Calculations on Ag_i in α-tellurium dioxide with DD-RSH-CAM (remark: a lower state may be missing; a charge may not be stable; the carriers may be the host's own; this method missed its lab check) yield a most positive stable charge state of 3 e.
With r2SCAN on HSE06 geometries, we obtain for the Ga_Ge-Al_Ge complex in tetragonal germania (charge -1, spin 1/2, about Cs symmetry, nucleus: Ga with 6 O at 1.89 to 2.05 Å, part of the defect, 2.05 Å from the atom with the most spin) a ⁶⁹Ga quadrupolar coupling constant CQ of -12.7 MHz and a net unpaired spin inside the atomic Voronoi polyhedron of -0.006 electrons.
Calculations on an Rh atom inserted into amorphous MgAl2O4 (in charge state +1, EF = (E_VBM + E_CBM)/2, averaged over the most favourable site per cell) with HSE06 on r2SCAN geometries (remark: not checked against measurements; a learned potential made the glass) yield a solution energy relative to a free Rh atom of -2.11 eV.
With LAK on r2SCAN geometries, we obtain for an H atom (neighbours Zn at 1.57 Å (which has 3 O), In at 1.95 Å (4 O); nearest O at 2.34 and 2.54 Å) at an O vacancy with one H 3.6 Å away (charge 0; as H on metal; the missing O was bonded to 2 In and 2 Zn; the metals nearest to the vacant site are In at 1.9 Å, In at 2.2 Å, Zn at 2.3 Å, Zn at 2.5 Å and In at 3.5 Å) in amorphous multicomponent oxide with In, Ga and Zn cations in a mole ratio of 1:1:4 (remark: a learned potential made the glass; it may ionize in a larger cell; this form is never the stable one in HSE06) a Ns↑ − Ns↓ in the atom's PAW sphere of 0.001 electrons.
Calculations on H3O⁺-assisted hydrolysis of the W–N bond of WO2(OH)-NHWO2OH (a model cluster for the oxidized tungsten nitride surface) in water (hydrolysis reaction, 3 additional explicit waters, etchant concentration 1 mol/L) with r2SCAN-D4/SMD//B3LYP-D4 (remark: this method missed its lab check; the change with temperature is unreliable; the metal has fewer neighbors than in many solids, so may react far more easily than its film; the metal may hold too few waters; ωB97M-V's barriers on metals are below measured ones; forms with a further bridge, which can be much lower, were left out) yield a base-10 logarithm of the per-bond Eyring rate in s⁻¹ at 80 °C and an etchant concentration of 1 mol L⁻¹ of 7.3 and a base-10 logarithm of the per-bond Eyring rate in s⁻¹ at 160 °C and an etchant concentration of 1 mol L⁻¹ of 8.3.
With RPBE//r2SCAN+rVV10, we obtain for the ligand transfer F* + Zn(CH3)2 → CH3* + ZnF(CH3), which hands CH3 to a top Ga atom (originally bonded to 3 F and 2 O) on fluorinated β-Ga2O3(010), θ(F) = 11.6 nm⁻² (1.37 nm² supercell) (remark: r2SCAN+rVV10 missed its lab check on barriers; no saddle was found; the product has a lower form; the surface is metastable, as it has a lower form) an effective barrier including desorption, defined as the largest rise from any state to a later state of 0.70 eV.
With RPA@PBEsol//r2SCAN+rVV10, we obtain for MoF6 bound to hydroxylated monoclinic HfO2(001), areal density of bridging OH 7.6/nm² (molecularly adsorbed at 0.95 per nm²) (remark: not checked against measurements; at best metastable, as a reacted form is lower in r2SCAN+rVV10) a binding energy to the surface (negative if bound) of -1.37 eV.
Calculations on Y_Ti in AlTi2N (space group No. 194) with r²SCAN (remark: not checked against measurements) yield a heat of solution of yttrium (references: bulk Y and bulk Ti) of 1.74 eV.